Computed values

ReNb2ZrS8 (P3m1, #156), (0001) plane strained biaxially by +1.6%
functional: r2SCAN+D3(BJ)
remark: without LO-TO splitting
highest-frequency Γ mode without LO–TO splitting: 408 cm^-1

BaCdB2O5 (C2)
functional: r²SCAN
remark: without LO-TO splitting
highest-frequency Γ mode without LO–TO splitting: 1329 cm^-1